First-principles data

Mo7RuSe16 (space group No. 1), species: O2; r2SCAN+rVV10; energy release (−ΔE) on reactive uptake of O2 4.21 eV per molecule; O2 uptake by weight in the first reaction step 11.0 %